Simulation summary

r2SCAN+rVV10 gives Rh(111) with adsorbed Si<sub>2</sub>H<sub>6</sub> and no other surface species or termination layer (coverage 1.01 per nm², reacted: split into Si2H2 (on Rh) and 4 × H (on Rh), 4 Si-H bonds opened) a shortest adsorbate–surface Si–Rh distance of 2.25 angstrom and a shortest adsorbate–surface H–Rh distance of 1.77 angstrom.